Computed values

bare (0001) β-Si3N4, surface Si atom (bonded to 3 N, and to N of the adsorbate; 0.2 Å below the adsorbate-free surface's top heavy atom; Si-N 1.63 to 1.79 Å, Si-adsorbate N 1.85 Å) beside intact adsorbed Sn(NMe2)4, coverage 0.67 per nm² by HSE06 ΔSCF on r2SCAN+rVV10 geometries (remark: its lab check passed, but had no case like this; the surface is metastable, as it has a lower form) => Si 2p3/2 core ionization energy (relative to the vacuum level of the surface with no adsorbate, calibrated using one experimental peak) 106.91 eV, silicon 2p3/2 core-electron binding energy shift (ΔCEBE) from the same level in the substrate 0.10 eV